Simulation summary

According to r²SCAN with HSE06's opening, amorphous SiO₂/largely crystalline HfO₂ with a mixed oxide layer of 75% Gd and 25% B (remark: a learned potential made the glass; 4f levels left out) has a theoretical band gap of the slab of 4.929 eV.

At the r²SCAN with HSE06's opening level, amorphous SiO₂/largely crystalline HfO₂ with a mixed oxide layer of 50% Ba and 50% V (remark: a learned potential made the glass) shows a theoretical band gap of the slab of 3.285 eV.

At the r²SCAN with HSE06's opening level, amorphous SiO2/largely crystalline HfO2 with an oxide layer of 75% B and 25% Ba (remark: a learned potential made the glass) shows a theoretical band gap of the slab of 4.933 eV.

At the r²SCAN with HSE06's opening level, amorphous SiO₂/largely crystalline HfO₂ with a mixed oxide layer of 50% Mo and 50% Ta (remark: a learned potential made the glass) shows a theoretical band gap of the slab of 3.256 eV.

According to r²SCAN with HSE06's opening, amorphous SiO2/largely crystalline HfO2 with an oxide layer of 75% W and 25% Rb (remark: a learned potential made the glass) has a theoretical band gap of the slab of 3.682 eV.

According to r²SCAN with HSE06's opening, amorphous SiO₂/largely crystalline HfO₂ with a mixed oxide layer of 50% U and 50% Zr (remark: a learned potential made the glass) has a theoretical band gap of the slab of 2.846 eV.

According to r²SCAN with HSE06's opening, amorphous SiO₂/largely crystalline HfO₂ with a mixed oxide layer of 75% Nb and 25% Ta (remark: a learned potential made the glass) has a theoretical band gap of the slab of 4.133 eV.

According to r²SCAN with HSE06's opening, amorphous SiO₂/largely crystalline HfO₂ with a mixed oxide layer of 50% La and 50% Pm (remark: a learned potential made the glass; 4f levels left out) has a theoretical band gap of the slab of 5.011 eV.

At the r²SCAN with HSE06's opening level, amorphous SiO2/largely crystalline HfO2 with an oxide layer of 75% Po and 25% Ra (remark: a learned potential made the glass) shows a theoretical band gap of the slab of 3.503 eV.

According to r²SCAN with HSE06's opening, an a-SiO₂/largely crystalline HfO₂ stack with a dipole layer of AlO_x, 10.9×10¹⁴ cations cm⁻² (remark: a learned potential made the glass; this method failed its lab check) has a theoretical band gap of the slab of 4.836 eV.

At the r²SCAN with HSE06's opening level, amorphous SiO₂/largely crystalline HfO₂ with a mixed oxide layer of 50% Ga and 50% Ta (remark: a learned potential made the glass) shows a theoretical band gap of the slab of 4.898 eV.

According to r²SCAN with HSE06's opening, amorphous SiO₂/largely crystalline HfO₂ with a mixed oxide layer of 50% Ba and 50% Yb (remark: a learned potential made the glass; 4f levels left out) has a theoretical band gap of the slab of 4.895 eV.

According to r²SCAN with HSE06's opening, amorphous SiO2/largely crystalline HfO2 with an oxide layer of 75% Rb and 25% Mg (remark: a learned potential made the glass) has a theoretical band gap of the slab of 4.128 eV.

At the r²SCAN with HSE06's opening level, amorphous SiO₂/largely crystalline HfO₂ with a mixed oxide layer of 75% Ca and 25% Ti (remark: a learned potential made the glass) shows a theoretical band gap of the slab of 4.529 eV.

According to r²SCAN with HSE06's opening, amorphous SiO₂/largely crystalline HfO₂ with a mixed oxide layer of 50% Ce and 50% Ga (remark: a learned potential made the glass) has a theoretical band gap of the slab of 2.777 eV.

According to r²SCAN with HSE06's opening, amorphous SiO₂/largely crystalline HfO₂ with a mixed oxide layer of 75% In and 25% Sr (remark: a learned potential made the glass) has a theoretical band gap of the slab of 3.951 eV.

According to r²SCAN with HSE06's opening, amorphous SiO₂/largely crystalline HfO₂ with a mixed oxide layer of 75% La and 25% B (remark: a learned potential made the glass) has a theoretical band gap of the slab of 5.064 eV.

According to r²SCAN with HSE06's opening, amorphous SiO₂/largely crystalline HfO₂ with a mixed oxide layer of 50% La and 50% Pr (remark: a learned potential made the glass; 4f levels left out) has a theoretical band gap of the slab of 4.940 eV.